Simulation summary

[G₀W₀@HSE06] monoclinic Al2 O5 V1 in C2/c, start: HSE06: band gap by G0W0 from HSE06 = 3.77 eV, least direct gap within one spin by G0W0 from HSE06 = 3.84 eV, splitting of the conduction edge between the spins by G0W0 from HSE06 = 0.00 eV, splitting of the valence edge between the spins by G0W0 from HSE06 = 0.00 eV
[DFT (r2SCAN)] orthorhombic Ag2 O3 in Fdd2, (010) slab (remark: may be polar): surface energy = 0.91 J/m²
[DFT (r2SCAN)] orthorhombic Al3 Ir4 Zn1 in Pmmm: shear modulus = 132 GPa, Young's modulus = 337 GPa
[r2SCAN+rVV10] triclinic Cl5 K1 in P1̄, (100) slab: surface energy = 0.13 J/m²
[DFT (r2SCAN)] rhombohedral Co2 Fe3 in R3̄m: volume = 11.5 Å³ per atom
[DFT (r2SCAN)] tetragonal Al2 Au1 Nb1 in P4/mmm: magnetic moment = 0.00 μB per atom
[DFT (r2SCAN)] orthorhombic Fe4 Sc1 Si2 in Pnnm: formation energy = -0.39 eV per atom
[DFT (r2SCAN)] Al3BN4 in Cm: formation energy = -1.31 eV per atom